First-principles data

| compound | symmetry | case | method | V/N [Å³ per atom] |
|---|---|---|---|---|
| Al8P4As3Sb | No. 156 | -2.25% axial strain in the [11-20] direction | DFT-PBEsol | 22.0 |